Calculated properties

With r2SCAN, we obtain for Va<sub>Zn</sub><sup>0</sup> (site 2 of 4) in ordered Cd<sub>0.5</sub>Zn<sub>0.5</sub>S<sub>0.875</sub>Te<sub>0.125</sub> (#6) (32-atom host supercell, chemical potentials taken from the elemental phases) a formation enthalpy of 3.40 eV.

Calculations on Va<sub>Rb</sub><sup>0</sup> in Rb<sub>2</sub>KMnF<sub>6</sub> (#87) (30-atom host supercell, chemical potentials taken from the elemental phases) with PBEsol yield a formation enthalpy of 3.08 eV.

With r2SCAN, we obtain for Ta<sub>W</sub><sup>0</sup> in TaW<sub>2</sub>MoSi<sub>8</sub> (#12) (36-atom host supercell, chemical potentials taken from the elemental phases) a formation enthalpy of -0.13 eV.

Calculations on Va<sub>P</sub><sup>0</sup> (site 2 of 4) in In<sub>3</sub>Al<sub>3</sub>P<sub>4</sub>Sb<sub>2</sub> (#1) (24-atom host supercell, chemical potentials taken from the elemental phases) with PBEsol yield a formation enthalpy of 2.86 eV.

Calculations on a neutral Au vacancy (site 5 of 5) in MgAu14Al (P4/mmm) (32-atom cell, from the pure elements) with HSE06 (remark: doubtful: it includes the strain energy of another functional's geometry) yield a formation enthalpy of 0.64 eV.

With r2SCAN, we obtain for Va<sub>Al</sub><sup>0</sup> (site 2 of 2) in ScAl<sub>2</sub>Si (#119) (36-atom host supercell, chemical potentials taken from the elemental phases) (remark: doubtful) a formation enthalpy of 1.87 eV.

With SevenNet-0 (machine-learned potential), we obtain for Va<sub>Ga</sub><sup>0</sup> in Rh<sub>7</sub>Ga (#225) (Ga-rich case, periodic cell with 32 atoms) a formation enthalpy of 2.67 eV.

Calculations on Va<sub>Ge</sub><sup>0</sup> (site 1 of 2) in ordered Sn<sub>0.1</sub>Ge<sub>0.3</sub>Si<sub>0.6</sub> (#119) (30-atom host supercell, chemical potentials taken from the elemental phases) with r2SCAN+SOC (remark: doubtful: it includes the strain energy of another functional's geometry) yield a formation enthalpy of 3.90 eV.